First-principles data

formula; case; theory; remark; result
amorphous 4:1:1 indium-gallium-zinc oxide; "In atom (neighbours O at 2.12, 2.15, 2.17, 2.26 and 2.30 Å; nearest metal Ga at 3.23 Å; 1.9 Å from the defect) at an O vacancy holding one H (charge 0; as H on metal; the missing O was bonded to 3 In and 1 Zn; nearest metals In at 1.9 Å, Ga at 1.9 Å, In at 2.5 Å, In at 3.0 Å and Zn at 3.0 Å)"; HSE06 on r²SCAN geometries; "a learned potential made the glass; the structure isn't a minimum in HSE06; it may ionize in a larger cell; this form is never the stable one in HSE06"; "local s spin magnetization inside the PAW sphere 0.048 electrons; p-projected spin density integrated over the atomic PAW sphere 0.041 electrons; local d spin magnetization in the PAW sphere 0.012 electrons"
otherwise hydrogen-terminated Si(110) surface; band of the Si-H stretch of SiH bonded to three Si (2 modes per cell) at the reacting site before the step BH3(g) → BH2* + H* (at two bonded surface atoms (bare Si and bare Si)), 1.3 nm² cell; DFT (PBEsol); -; harmonic vibrational frequency (intensity-weighted average) 2072 1/cm
gaseous Ta(allyl)Cl4⁻; doublet, anion of: (allyl)tetrachlorotantalum; ωB97X-D3(BJ); -; "shortest central atom–ligand distance d(Ta–C) 2.336 angstrom; largest Ta–C separation between centre and ligand 2.353 angstrom; shortest central atom–ligand distance d(Ta–Cl) 2.375 angstrom; largest Ta–Cl separation between centre and ligand 2.441 angstrom; Cl-Ta-Cl bond angle (min.) 88 degrees; maximum bond angle θ(Cl-Ta-Cl) 176 degrees"
aluminum adatom on a (210)-oriented, Al-terminated surface of CsCl-structure RhAl; ideal cut, lowest-energy termination; r²SCAN + transition-state theory with r²SCAN vibrations; "this method missed its lab check on pure metals' adatoms; uses lower magnetic states in which it wasn't relaxed"; "log10 of the defect diffusion coefficient along [001] in cm²/s at 300 °C -4.9; log10 [δ_sD_s (cm³/s)] along [001], 100 °C, stoichiometric compound -32.0; log10 [δ_sD_s (cm³/s)] along [001], 300 °C, stoichiometric compound -24.4; log10 [δ_sD_s (cm³/s)] along [001], 400 °C, stoichiometric compound -22.3"
hexagonal zirconium monophosphide; r2SCAN structure; DFT (r2SCAN); -; Fermi velocity averaged over the Fermi surface 5.30 ×10⁵ m/s
O interstitial in 2:1:3 (In:Ga:Zn) amorphous In-Ga-Zn oxide; mean over sites; HISS; "a learned potential made the glass; not checked against measurements, and a related check on crystals missed"; "transition level ε(0/-2) measured down from the CBM 1.14 eV; transition level ε(0/-2) measured from the VBM 1.95 eV"
hydroxylated (-111) surface of monoclinic ZrO₂, with 4.5 bridging OH groups per nm²; "reaction Ru(tmm)(CO)3 → Ru(tmm)(CO)2* + CO (Ru(tmm)(CO)3 = tricarbonyl(trimethylenemethane)ruthenium) at a full inhibitor layer of butylphosphonic acid (bound by BuPO3H2 + OH* → PC4H10O3* + H2O; 4.5 per nm²), less one molecule per cell,, 1.33 nm² cell, gas at 10 Pa"; transition-state theory on HSE06-D3(BJ)//r²SCAN+rVV10; "not checked against measurements; a surface atom is drawn up, over an unknown barrier; from a constrained structure, not a true saddle; the final products' energy is unknown; the reference layer relaxed to a lower form; with estimated vibrations"; "log₁₀ of the net reaction rate per surface site (s⁻¹) at 150 °C, side reactions ignored -71.2; log₁₀ of the net reaction rate per surface site (s⁻¹) at 250 °C, side reactions ignored -57.8; log₁₀ of the net reaction rate per surface site (s⁻¹) at 350 °C, side reactions ignored -48.6"
the reaction cyclo[C(CH)CCHCHCH]* → CHCCHCHCHC* on Pt(111); -; harmonic transition-state theory on rev-vdW-DF2; this method missed its lab check on barriers; "log₁₀ of the forward rate constant k_f (s⁻¹) at 200 °C 3.4; log₁₀ of the forward rate constant k_f (s⁻¹) at 300 °C 5.2; log₁₀ of the forward rate constant k_f (s⁻¹) at 400 °C 6.5; log10 k_b(300 °C) in s⁻¹, backward reaction 0.5"
SiF₂ adsorbate on the (101) surface of α-cristobalite SiO₂ with a single silanol coverage of 4.9 per nm²; coverage 0.61 per nm², intact; rev-vdW-DF2//r²SCAN+rVV10; "the same calculation in r2SCAN+rVV10 missed its lab check; at best metastable, as a reacted form is lower in r2SCAN+rVV10"; E_slab+ads − E_slab − E_ads,free -0.66 eV
aqueous cleavage of the Si-F bond of Si(OSiH3)3-F (a cluster model of fluorinated SiO2) by water (helped by NH4⁺); 3 further explicit waters, etchant at 1 mol/L, an alternative to the lowest path found, associative path; LC-ωPBE-D3(BJ)/SMD//B3LYP-D4; this method missed its lab check; Gibbs energy of activation at 25 °C taken as the largest increase from the reactants or any preceding minimum 84.1 kJ mol⁻¹
Pd/Si-terminated Fe2P-type Pd2Si(0001) with one adsorbed Cl atom per cell; cut with its top layer 1.75 Å above the next (Pd/Si) layer, termination variant 1, 145 Å² surface cell; DFT (r2SCAN); -; d(Pd–Cl), mean over bonds between added atoms and substrate 2.60 angstrom
clean Si(001)-(2×1) apart from the reaction site; reaction Br* + H* → HBr(g) (recombinative desorption) at the two atoms of one dimer (Si-Br and Ge-H), 2.36 nm² cell; r²SCAN+rVV10; not checked against measurements; reaction energy to the separated products 2.55 eV
clean Cu(111) surface; "reaction [C2H5O]* + Hf(MeCp)2Me(OMe) → Me* + [C2H5O]Hf(MeCp)2(OMe) (Hf(MeCp)2Me(OMe) = methoxo(methyl)bis(methylcyclopentadienyl)hafnium) at a full inhibitor layer of ethanol (bound by EtOH → C2H5O* + ½ H2; 4.7 per nm²), less one molecule per cell,, 1.48 nm² cell, gas at 10 Pa"; transition-state theory on rev-vdW-DF2//r²SCAN+rVV10; "not checked against measurements; a higher saddle may lie on the way; an unconfirmed saddle; with estimated vibrations"; "Arrhenius activation energy of the reaction from the adsorbed state at 250 °C 1.06 eV; log10 of the first-order rate constant for reaction of the adsorbed species, in s⁻¹, at 250 °C 1.4; log10 of the backward rate constant (s⁻¹) at 250 °C -3.2; lg of the reactive collision probability at the surface at 250 °C -10.9"
single In atom on freestanding pristine monolayer GaSe; -; rev-vdW-DF2 on r²SCAN+rVV10 geometries; not checked against measurements; through-plane migration barrier across the sheet from the landing site 2.37 eV
gaseous AlH2(nPr)⁻; doublet, anion of: dihydrido(propyl)aluminium; ωB97X-D3(BJ); -; "center-to-ligand Al-H separation 1.641 angstrom; center-to-ligand Al-C separation 2.023 angstrom; smallest ∠(C–Al–H) 110 degrees; max. bond angle C-Al-H 111 degrees; H–Al–H valence angle 111 degrees"
clean Co(0001) surface; "surface Co atom (bonded to 9 Co, and to O and Mo of the adsorbate; 0.1 Å below the adsorbate-free surface's top heavy atom) beside the adsorbed product of the step MoO2Cl* → MoO2* + Cl* (earlier: MoO2Cl2 dissociates at its bond to Cl), coverage 1.19 per nm²"; r²SCAN+rVV10; the product may have lower forms; "shortest Co–Co bond length 2.33 angstrom; largest bond length d(Co–Co) 2.64 angstrom; bond length between surface Co and adsorbate O 2.08 angstrom; bond length between surface Co and adsorbate Mo 2.56 angstrom"
gas-phase reaction AuMe(PF3) → AuMe + PF3; -; PBE0-D3(BJ); -; "R(Au-P_LG) in the reactant, LG = leaving group 2.222 angstrom; total bond order to the leaving ligand (Wiberg-Mayer analysis) 0.59; relaxed force constant of the bond that breaks 199 N/m; q_Bader(LG), reactant (LG = leaving group) 0.20 e; ΔE_elec for dissociation into unrelaxed fragments 154 kJ mol⁻¹"
the gas-phase dissociative ionization e⁻ + MoCl5(SMe2) → MoCl5 + Me2S⁺ + 2 e⁻; -; ωB97M-V//ωB97X-D3(BJ); not checked against measurements; 0 K thermochemical threshold energy 9.40 eV
*Si₂H₆ + *Cl → *SiH₃SiH₂ + *HCl on MoSi₂(10-11) (hexagonal, Si-terminated); -; harmonic transition-state theory on rev-vdW-DF2; "this method missed its lab check on barriers; a bond is so stretched that an adsorbate may be little more than its pieces"; log10 of the backward rate constant in site⁻¹ s⁻¹ at 300 °C and unit coverages 1.6
aqueous conversion of [Cu(NH3)2(OH)(H2O)2]⁺ (square pyramidal, doublet) to [Cu(NH3)2(OH)(H2O)]⁺ (square planar, doublet); balanced by liquid water; PBE0-D3(BJ)/SMD//B3LYP-D4 with no outer waters; not checked against measurements; standard Gibbs free energy change at 25 °C -3.8 kJ mol⁻¹
MoO(HCl)(NH2) adsorbed on Mo/N-terminated β-Mo2N(001); -; optB88-vdW//rev-vdW-DF2; "the same calculation in rev-vdW-DF2 missed its lab check; some starts fell apart, so it may be short-lived"; formation energy referenced to solid Mo and gas-phase HCl, NH₃, H₂O and H₂ -1.68 eV
gaseous IrF2; name: iridium difluoride; CCSD(T)//ωB97X-D3(BJ); not checked against measurements; "vertical IP 10.57 eV; adiabatic ionisation potential (AIP) 10.53 eV; adiabatic electron affinity 2.78 eV"
manganese-doped HfO₂ in the polar Pca2_1 phase, Mn on 3.12% of cation sites with compensating V_O on 1.56% of O sites; stress-free, one quasi-random Hf31MnO63 cell; hybrid DFT (HSE06); -; "average low-frequency dielectric constant at constant strain 20.7; long-axis (a) static dielectric constant, strain-clamped 18.3; clamped static relative permittivity along b 21.9; ε_cc(0) at fixed strain, c being the polar axis 21.8"
SiCl₃(a) → SiCl₂(a) + Cl(a) on the Ir(111) facet; -; rev-vdW-DF2; not checked against measurements; reaction energy relative to isolated adsorbed species, without coadsorbate interactions -0.48 eV